First-principles data

According to rev-vdW-DF2//r²SCAN+rVV10, bis(ethylcyclopentadienyl)ruthenium adsorbed on amine-functionalized monoclinic HfO$_{2}$(001) bearing 3.8 bridging NH$_{2}$ and 3.8 bridging OH groups per square nanometer (1.06 nm² cell) (remark: not checked against measurements; crowded by its periodic images; the slab has a lower form) has a molecular adsorption energy, E(surface + molecule) − E(surface) − E(molecule) of -0.81 eV.
At the optB88-vdW//r²SCAN+rVV10 level, HfCl4 adsorbed on a full inhibitor layer of acetone (bound by acetone → C3H5O* + ½ H2; 4.7 per nm²) on W(110) (clean surface) (1.48 nm² cell) (remark: not checked against measurements; the adsorbed precursor has a lower state, perhaps behind a barrier) shows a molecular adsorption energy, E(surface + molecule) − E(surface) − E(molecule) of -0.56 eV.